DFT results

hybrid DFT (HSE06) run on 2H-MoSe₂, Mn_{Mo} center finished: d_min(Mn–Se), q = +1 = 2.47 angstrom, distance of the Mn atom from the lattice site, charge +1 = 0.01 angstrom, d_min(Mn–Se), q = 0 = 2.46 angstrom, distance of the Mn atom from the lattice site, charge 0 = 0.10 angstrom, d_min(Mn–Se), q = -1 = 2.46 angstrom, distance of the Mn atom from the lattice site, charge -1 = 0.10 angstrom